First-principles data

LiTa3O8 in Cm by DFT (r2SCAN) -> mean separation ⟨d⟩ between tantalum and its 5 closest neighbors 1.961 Å
NbTaMg4N6 in C2 by hybrid DFT (HSE06) -> mean separation ⟨d⟩ between tantalum and its 5 closest neighbors 2.032 Å, mean separation ⟨d⟩ between niobium and its 5 closest neighbors 2.032 Å